Calculated properties

[GGA-PBEsol] tetragonal La2BiGaBr3 in P4/mmm (remark: doubtful: the cell and its end members may not have kept one structure): enthalpy of mixing ΔH_mix from the Pm-3m end members La3GaBr3 and Bi3GaBr3 = 34.03 meV per atom